Calculated properties

Task: estimate the ωB97M-V//ωB97X-D3(BJ) result for the gas-phase ligand exchange Ti(CH3)2Cp2 + Si2H6 → TiH(CH3)Cp2 + CH3SiH2SiH3 (remark: not checked against measurements).
Answer: ΔHr(T = 298 K) -31.1 kJ/mol, reaction free energy ΔG at 100 °C and 1 bar -43.5 kJ/mol, reaction free energy ΔG at 200 °C and 1 bar -46.5 kJ/mol, reaction free energy ΔG at 300 °C and 1 bar -49.3 kJ/mol and reaction free energy ΔG at 400 °C and 1 bar -52.2 kJ/mol

Task: estimate the CCSD(T)//ωB97X-D3(BJ) result for the gas-phase protonolysis SiCl(CH₃)₂(N(CH₃)₂) + HCl → SiCl₂(CH₃)(N(CH₃)₂) + CH₄.
Answer: ΔHr(T = 298 K) -95.7 kJ/mol

Task: estimate the r²SCAN-D4//ωB97X-D3(BJ) result for the gas-phase proton-transfer reaction SiF₄ + H₂O₂ → SiF₃OOH + HF.
Answer: ΔHr(T = 298 K) 51.8 kJ/mol

Q: What does ωB97M-V//ωB97X-D3(BJ) give for the vapor-phase ligand metathesis of VCl₄ with Zn(C₂H₅)₂ giving V(C₂H₅)Cl₃ and Zn(C₂H₅)Cl (remark: not checked against measurements)?
A: The ΔHr(T = 298 K) is -66.8 kJ/mol, the reaction free energy ΔG at 100 °C and 1 bar is -70.0 kJ/mol, the reaction free energy ΔG at 200 °C and 1 bar is -71.4 kJ/mol, the reaction free energy ΔG at 300 °C and 1 bar is -72.9 kJ/mol and the reaction free energy ΔG at 400 °C and 1 bar is -74.5 kJ/mol.

Task: estimate the PBE0-D3(BJ)//ωB97X-D3(BJ) result for TaF₅ + GeH₃ → TaF₄ + GeH₃F (abstraction, gas phase) (remark: the same calculation in ωB97M-V missed its lab check on transition metals' reaction enthalpies; strong spin-orbit coupling is left out).
Answer: ΔHr(T = 298 K) 48.3 kJ/mol

Q: What does PW6B95-D3(BJ)//ωB97X-D3(BJ) give for the gas-phase oxidative-addition pathway from Pt(CH₂CHCH₂)₂ + N₂H₄ to Pt(CH₂CHCH₂)₂(NH₂)₂ (remark: the same calculation in ωB97M-V missed its lab check on transition metals' reaction enthalpies; a species has a lower, rearranged form)?
A: The ΔHr(T = 298 K) is 35.1 kJ/mol.

Q: What does PBE0-D3(BJ)//ωB97X-D3(BJ) give for the gas-phase proton-transfer ligand exchange between CoCl₂ and CH₃CH(CH₃)OH forming Co(CH₃CH(CH₃)O)Cl + HCl (remark: the same calculation in ωB97M-V missed its lab check on transition metals' reaction enthalpies)?
A: The ΔHr(T = 298 K) is 57.2 kJ/mol.

Task: estimate the ωB97M-V//ωB97X-D3(BJ) result for the vapor-phase ligand metathesis of MoH₂(O)Cl₂ with AlH₃ giving MoH₃(O)Cl and AlH₂Cl (remark: not checked against measurements).
Answer: ΔHr(T = 298 K) -80.7 kJ/mol, reaction free energy ΔG at 100 °C and 1 bar -86.4 kJ/mol, reaction free energy ΔG at 200 °C and 1 bar -88.0 kJ/mol, reaction free energy ΔG at 300 °C and 1 bar -89.6 kJ/mol and reaction free energy ΔG at 400 °C and 1 bar -91.1 kJ/mol

Task: estimate the r²SCAN-D4//ωB97X-D3(BJ) result for the gas-phase insertion TaH3Cp2 + SiHCl → TaH2(SiH2Cl)Cp2 (remark: the same calculation in ωB97M-V missed its lab check on transition metals' reaction enthalpies).
Answer: ΔHr(T = 298 K) -271.8 kJ/mol

Q: What does PW6B95-D3(BJ)//ωB97X-D3(BJ) give for the vapor-phase ligand metathesis of GeH₄ with Al(CH₃)₂Cl giving GeH₃Cl and AlH(CH₃)₂ (remark: not checked against measurements)?
A: The ΔHr(T = 298 K) is 105.9 kJ/mol.

Q: What does r²SCAN-D4//ωB97X-D3(BJ) give for the gas-phase abstraction Rh(EtCp)(chd) + F → Rh(cyclo[C(CHCH3)CHCHCHCH])(chd) + HF (chd: 1,3-cyclohexadiene) (remark: the same calculation in ωB97M-V missed its lab check on transition metals' reaction enthalpies)?
A: The ΔHr(T = 298 K) is -209.5 kJ/mol.

Q: What does PBE0-D3(BJ)//ωB97X-D3(BJ) give for the gas-phase abstraction CoH(PF3)4 + OH → Co(PF3)4 + H2O (remark: the same calculation in ωB97M-V missed its lab check on transition metals' reaction enthalpies)?
A: The ΔHr(T = 298 K) is -205.4 kJ/mol.

Q: What does PBE0-D3(BJ)//ωB97X-D3(BJ) give for the gas-phase protonolysis of (MeCp)Rh(chd) by PH₃, giving Rh(PH₂)(chd) and MeCpH (MeCpH: 1-methylcyclopentadiene, chd: 1,3-cyclohexadiene) (remark: the same calculation in ωB97M-V missed its lab check on transition metals' reaction enthalpies)?
A: The ΔHr(T = 298 K) is 163.6 kJ/mol.

Task: estimate the ωB97M-V//ωB97X-D3(BJ) result for the gas-phase ligand exchange Ni(tmeda)Cl2 + SiH(CH3)3 → NiH(tmeda)Cl + SiCl(CH3)3 (tmeda: tetramethylethylenediamine) (remark: not checked against measurements; a ground state's spin is unsure).
Answer: ΔHr(T = 298 K) 52.6 kJ/mol, reaction free energy ΔG at 100 °C and 1 bar 49.4 kJ/mol, reaction free energy ΔG at 200 °C and 1 bar 48.3 kJ/mol, reaction free energy ΔG at 300 °C and 1 bar 47.2 kJ/mol and reaction free energy ΔG at 400 °C and 1 bar 45.9 kJ/mol

Task: estimate the PW6B95-D3(BJ)//ωB97X-D3(BJ) (ωB97X-V for some structures) result for the gas-phase protolysis Ru(Me-amd)2(CO)2 + CH3OH → Ru(Me-amd)(CH3O)(CO)2 + HMe-amd (HMe-amd: N,N'-dimethylacetamidine, Me-amd: N,N'-dimethylacetamidinate) (remark: the same calculation in ωB97M-V missed its lab check on transition metals' reaction enthalpies).
Answer: ΔHr(T = 298 K) 109.3 kJ/mol

Q: What does CCSD(T)//ωB97X-D3(BJ) give for the vapor-phase ligand metathesis of TaH₂F₃ with AlH₃ giving TaH₃F₂ and AlH₂F (remark: not checked against measurements)?
A: The ΔHr(T = 298 K) is -27.2 kJ/mol.